Calculated properties

isolated Co adatom on Ag(110) / transition-state theory on RPBE with r2SCAN+rVV10's prefactor (remark: the same calculation in r2SCAN+rVV10 missed its lab check on barriers; the adatom is metastable, as it's lower once it enters or rearranges the surface; the prefactor is assumed, and may be tenfold off) / exchange rate per path with a surface atom at 25 °C 3.8e+08 s⁻¹ / exchange rate per path with a surface atom at 100 °C 2.2e+09 s⁻¹ / exchange rate per path with a surface atom at 250 °C 1.7e+10 s⁻¹ / exchange rate per path with a surface atom at 400 °C 5.1e+10 s⁻¹
isolated Mn adatom on Pt(100) / transition-state theory on PBEsol with r2SCAN+rVV10's prefactor (remark: the same calculation in r2SCAN+rVV10 missed its lab check on barriers; the prefactor is assumed, and may be tenfold off) / exchange rate per path with a surface atom at 25 °C 1.6 s⁻¹ / exchange rate per path with a surface atom at 100 °C 490 s⁻¹ / exchange rate per path with a surface atom at 250 °C 340000 s⁻¹ / exchange rate per path with a surface atom at 400 °C 1.3e+07 s⁻¹
isolated Co adatom on Al(110) / transition-state theory on RPBE with r2SCAN+rVV10's prefactor (remark: the same calculation in r2SCAN+rVV10 missed its lab check on barriers; the adatom is metastable, as it's lower once it enters or rearranges the surface; the prefactor is assumed, and may be tenfold off) / exchange rate per path with a surface atom at 25 °C 700000 s⁻¹ / exchange rate per path with a surface atom at 100 °C 1.7e+07 s⁻¹ / exchange rate per path with a surface atom at 250 °C 6.8e+08 s⁻¹ / exchange rate per path with a surface atom at 400 °C 5.2e+09 s⁻¹
a single Pt adatom on Cu(110) under 1.5% of biaxial compression / transition-state theory on r2SCAN+rVV10 (remark: not checked against measurements; the prefactor is assumed, and may be tenfold off) / exchange rate per path with a surface atom at 25 °C 1.3e+08 s⁻¹ / exchange rate per path with a surface atom at 100 °C 9e+08 s⁻¹ / exchange rate per path with a surface atom at 250 °C 8e+09 s⁻¹ / exchange rate per path with a surface atom at 400 °C 2.7e+10 s⁻¹
isolated Ta adatom on Mo(100) / transition-state theory on RPBE with PBEsol's prefactor (remark: the same calculation in r2SCAN+rVV10 missed its lab check on barriers; the prefactor is assumed, and may be tenfold off) / exchange rate per path with a surface atom at 25 °C 2.9e-14 s⁻¹ / exchange rate per path with a surface atom at 100 °C 4.9e-09 s⁻¹ / exchange rate per path with a surface atom at 250 °C 0.0044 s⁻¹ / exchange rate per path with a surface atom at 400 °C 8.7 s⁻¹
isolated Os adatom on Au(111) / transition-state theory on RPBE with r2SCAN+rVV10's prefactor (remark: the same calculation in r2SCAN+rVV10 missed its lab check on barriers; the prefactor is assumed, and may be tenfold off) / exchange rate per path with a surface atom at 25 °C 1.3e+07 s⁻¹ / exchange rate per path with a surface atom at 100 °C 1.4e+08 s⁻¹ / exchange rate per path with a surface atom at 250 °C 2.2e+09 s⁻¹ / exchange rate per path with a surface atom at 400 °C 1e+10 s⁻¹